Computed values

- In6GaAs7 (R3), on the lattice of In6GaP7: HISS theoretical band gap 1.60 eV
- gamma-nitrogen (N), pressure: 4 GPa: r2SCAN+D3(BJ) hole mass (harmonic mean over directions) 3.379 m_e